DFT results

formula, functional, remark, result
reaction Al(C2H5)2(Cp)* → Al(C2H5)2* + (Cp)* on Al-terminated γ-TiAl(110), rev-vdW-DF2, this method missed its lab check; no saddle was found on the path; a reactant or product has no intact minimum; further bonds break past the saddle, "proposed-path barrier height above the adsorbed initial state 0.24 eV; highest energy on the proposed pathway, relative to the vapor-phase reactant -0.95 eV"
"O-transfer step from adsorbed O3 to the Ir(211) surface, O3* → O2* + O*", r2SCAN+rVV10//rev-vdW-DF2, "the same calculation in rev-vdW-DF2 missed its lab check; a stray imaginary mode, so a lower structure may lie near; it probably has a faster way to split; no saddle, as the path falls straight to the products", proposed-path barrier height above the adsorbed initial state 0.00 eV